Simulation summary

Within r2SCAN+rVV10, the reaction SiH2Cl2(g) → SiH2Cl* + Cl* (dissociative adsorption) at the two atoms of one dimer (bare Si and bare Si) on hydrogen-covered Si(001)-(2×1) surface, apart from the reaction site, with one gallium atom in the nearest equivalent top-layer site that has no bond to the reaction site (hydrogen-free gallium atom, 2.36 nm² lateral cell) is found to have a zero-point correction to the activation barrier (from the adsorbed state) of -0.01 eV, a zero-point correction to the transition-state energy (relative to the separated reactants) of 0.00 eV, a zero-point correction to the adsorption energy before reaction of 0.02 eV and a zero-point correction to the reaction energy (from the separated reactants to the product) of 0.02 eV.
the reaction cyclo[C(CHC)CCCHCHCH]* → cyclo[C(CC)CCCHCHCH]* + H* on Mo(321) was studied in rev-vdW-DF2, where its C-H distance in the transition state (breaking bond) equals 1.68 Å, its magnitude of the transition state's imaginary frequency (rigid slab) equals 897 cm-1, its net Bader charge on the adsorbate in the transition state equals -2.66 e and its zero-point correction to the forward barrier equals -0.15 eV.